Q: What does r2SCAN ΔSCF give for a Ga atom (with a share of the trapped electrons; neighbours O at 1.86, 1.88 and 1.98 Å; nearest metal Ga at 2.38 Å; 1.7 Å from the defect) at an O vacancy with one H 3.9 Å away (charge -1; as H on metal; the missing O was bonded to 2 Ga and 2 Zn; the metals nearest to the vacant site are Ga at 1.4 Å, Ga at 1.7 Å, Ga at 2.1 Å, Ga at 3.0 Å and Ga at 3.6 Å) in amorphous Ga-Zn oxide (Ga:Zn = 5:1) (remark: not checked against measurements; a learned potential made the glass; metals trap two of the electrons; without the cell's charged background, about 0.2 eV higher per unit of positive charge)?
A: The ΔBE(Ga 2p) relative to the Ga mean in the defect-free film is -0.50 eV.

Q: What does HSE06 ΔSCF on r2SCAN geometries give for a Ga atom (neighbours O at 1.81, 1.81, 1.82 and 2.00 Å; nearest metal Ga at 2.76 Å; 2.07 Å from the defect) at an O vacancy (charge +2; the missing O was bonded to 2 Ga and 1 Zn; nearest metals Ga at 2.1 Å, Zn at 2.1 Å, Ga at 2.5 Å, Zn at 2.8 Å and Ga at 3.1 Å) in amorphous Ga-Zn oxide (Ga:Zn = 2:1) (remark: not checked against measurements; a learned potential made the glass; includes a lasting rearrangement of the glass; without the cell's charged background, about 0.2 eV higher per unit of positive charge)?
A: The ΔBE(Ga 2p) relative to the Ga mean in the defect-free film is 0.45 eV.

Task: estimate the HSE06 ΔSCF result for a Ga atom (bonded to 5 O at 1.85 to 2.14 Å; 3.0 Å from the defect's centre; 6.2 Å into the amorphous In3GaZn2O8 from the interface) at an O vacancy (charge +2; 6.8 Å into the amorphous In3GaZn2O8 from the interface) in a stack of non-crystalline Al2O3 layer over a non-crystalline In3GaZn2O8 underlayer (remark: atoms' shifts narrowly missed their lab check; one small model of the interface; includes a wider rearrangement of the stack; an unsure alignment).
Answer: EB(Ga 2p, with defect) − EB(Ga 2p, same atom without defect) 0.07 eV

Task: estimate the r2SCAN ΔSCF result for a Ga atom (neighbours O at 1.85, 1.89 and 1.94 Å; H at 1.58 Å; nearest metal In at 3.22 Å; 1.58 Å from the defect) at an O vacancy holding one H (charge +1; as H on metal; the missing O was bonded to 1 In and 2 Ga; nearest metals Ga at 1.9 Å, Ga at 2.5 Å, In at 2.6 Å, In at 2.9 Å and Ga at 3.6 Å) in amorphous In-Ga-O with In:Ga = 2:1 (remark: not checked against measurements; a learned potential made the glass; without the cell's charged background, about 0.2 eV higher per unit of positive charge).
Answer: ΔBE(Ga 2p) relative to the Ga mean in the defect-free film 0.13 eV

Task: estimate the PBEsol ΔSCF on r2SCAN geometries result for S_N-Sc_Ga in wurtzite GaN in P63mc (charge +1, atom: Ga with 3 N at 1.91 to 1.92 Å and 1 S at 2.25 Å, 2.3 Å from the defect) (remark: such values missed their lab check, which had only other elements).
Answer: binding-energy shift of the Ga 2p photoemission peak from its position in the defect-free material 0.65 eV

Q: What does r2SCAN ΔSCF give for a Ga atom (neighbours O at 1.84, 1.85 and 1.99 Å; H at 1.56 Å; nearest metal Ga at 2.99 Å; 1.56 Å from the defect) at an O vacancy holding two H (charge 0; as two H on metals; the missing O was bonded to 2 Ga and 1 Zn; nearest metals Ga at 1.8 Å, Ga at 2.4 Å, Zn at 2.6 Å, Ga at 3.0 Å and Ga at 3.6 Å) in amorphous In-Ga-Zn oxide (In:Ga:Zn = 1:4:1) (remark: not checked against measurements; a learned potential made the glass; includes a lasting rearrangement of the glass)?
A: The ΔBE(Ga 2p) relative to the Ga mean in the defect-free film is -0.33 eV.

Task: estimate the HSE06 ΔSCF on r2SCAN geometries result for a Ga atom (neighbours O at 1.81, 1.89 and 1.89 Å; H at 1.59 Å; nearest metal Ga at 3.12 Å; 1.59 Å from the defect) at an O vacancy holding one H (charge +1; as H on metal; the missing O was bonded to 3 Ga; nearest metals Ga at 1.8 Å, Ga at 1.9 Å, Ga at 2.2 Å, Ga at 3.6 Å and Ga at 3.8 Å) in amorphous In-Ga-O with In:Ga = 1:5 (remark: not checked against measurements; a learned potential made the glass; without the cell's charged background, about 0.2 eV higher per unit of positive charge).
Answer: ΔBE(Ga 2p) relative to the Ga mean in the defect-free film 0.22 eV

Q: What does LAK ΔSCF on r2SCAN geometries give for a metal with a share of the trapped electrons at an O vacancy (charge 0) in amorphous mixed oxide of indium, gallium and zinc in the atomic proportions 1:3:6 (remark: not checked against measurements; a learned potential made the glass; some sites may ionize in a larger cell; some sites include a lasting rearrangement of the glass)?
A: The avg. ΔBE(Ga 2p) (31 Ga sites, vs. mean Ga BE of the defect-free film) is -0.35 eV, the minimum Ga 2p core-level binding-energy shift over 31 Ga sites (relative to the Ga mean in the defect-free film) is -0.97 eV, the highest Ga 2p core-level shift among 31 Ga sites, relative to the mean Ga 2p binding energy of the defect-free film is 0.71 eV, the dispersion (1 s.d.) of gallium 2p core-level shifts among the 31 such sites occupied by gallium is 0.35 eV, the avg. ΔBE(Zn 2p) (24 Zn sites, vs. mean Zn BE of the defect-free film) is 0.04 eV and the minimum Zn 2p core-level binding-energy shift over 24 Zn sites (relative to the Zn mean in the defect-free film) is -0.59 eV.

Task: estimate the HSE06 ΔSCF on r2SCAN geometries result for a Ga atom (neighbours O at 1.80, 1.81, 1.91 and 2.08 Å; nearest metal Ga at 3.08 Å; 2.22 Å from the defect) at an O vacancy (charge +2; the missing O was bonded to 1 In, 1 Ga and 1 Zn; nearest metals Ga at 2.2 Å, In at 2.5 Å, Zn at 2.6 Å, In at 3.1 Å and Ga at 3.5 Å) in amorphous mixed oxide of indium, gallium and zinc in the atomic proportions 3:2:1 (remark: not checked against measurements; a learned potential made the glass; without the cell's charged background, about 0.2 eV higher per unit of positive charge).
Answer: ΔBE(Ga 2p) relative to the Ga mean in the defect-free film 0.94 eV

Task: estimate the r2SCAN ΔSCF result for a Ga atom (with a share of the trapped electrons; neighbours O at 1.87, 1.90 and 1.99 Å; nearest metal Ga at 2.46 Å; 4.18 Å from the defect) at interstitial H (charge -1; as a hydroxyl; nearest metals Zn at 2.4 Å, Zn at 2.5 Å, Ga at 2.6 Å, Ga at 2.8 Å and Zn at 3.0 Å) in amorphous Ga-Zn-O with Ga:Zn = 1:1 (remark: not checked against measurements; a learned potential made the glass; metals trap two of the electrons; includes a lasting rearrangement of the glass; without the cell's charged background, about 0.2 eV higher per unit of positive charge).
Answer: ΔBE(Ga 2p) relative to the Ga mean in the defect-free film -0.58 eV

Q: What does HSE06 ΔSCF on r2SCAN geometries give for Ga on Al's site next to Ge on Al's site in wurtzite AlN in P63mc (charge +1, atom: Ga with 4 N at 1.93 to 1.98 Å, part of the defect) (remark: such values missed their lab check, which had only other elements)?
A: The Ga 2p binding energy minus that of gallium substituting for aluminum in charge state 0 is 0.58 eV.

Task: estimate the HSE06 ΔSCF result for a Ga atom (bonded to 1 H at 1.78 Å and 4 N at 1.97 to 2.02 Å; bonded to the added H; 4.2 Å into the GaN from the interface at the N face (000-1) of GaN) at interstitial H (charge -1; 4.9 Å into the GaN from the interface at the N face (000-1) of GaN) in a stack of Al2SiO5-on-GaN heterostructure with (0001) substrate orientation (remark: atoms' shifts narrowly missed their lab check; one small model of the interface).
Answer: EB(Ga 2p, with defect) − EB(Ga 2p, same atom without defect) -0.77 eV